With r²SCAN, we obtain for B2 TiCo (Pm-3m) (+6.75% shear strain between [001] and [110]) a lowest zone-centre optic mode frequency (negative when imaginary) of 225.2 cm-1.
Calculations on Hg2PbZnSeTe3 (Pmm2, #25) with r²SCAN yield a lowest zone-centre optic mode frequency (negative when imaginary) of -36.88 cm-1.
With HSE06, we obtain for ZrTiZn (P4/nmm) a lowest zone-centre optic mode frequency (negative when imaginary) of 108.3 cm-1.
With PET-OMat-S (machine-learned potential), we obtain for AlZn3 (Pm-3m) (on the lattice of AlPd3) a lowest zone-centre optic mode frequency (negative when imaginary) of 114.5 cm-1.
Calculations on IrSi (iridium monosilicide) (P4/nmm, #129) with GGA-PBEsol yield a lowest zone-centre optic mode frequency (negative when imaginary) of 87.78 cm-1.
Calculations on titanium tungsten carbide (Ti2W2C3) (C2/m, #12) with GGA-PBEsol yield a lowest zone-centre optic mode frequency (negative when imaginary) of 140.8 cm-1.
Calculations on AgHS (Aem2, #39) with PET-OMat-S+D3(BJ) (machine-learned potential) (remark: doubtful: it relaxed to a cell whose proportions differ from the given one's by over 8%) yield a lowest zone-centre optic mode frequency (negative when imaginary) of 41.14 cm-1.
With r²SCAN, we obtain for Sn3Si5GeC3 (Cm, #8) (+3% biaxial strain in the (001) plane, other dimensions held) a lowest zone-centre optic mode frequency (negative when imaginary) of 103.4 cm-1.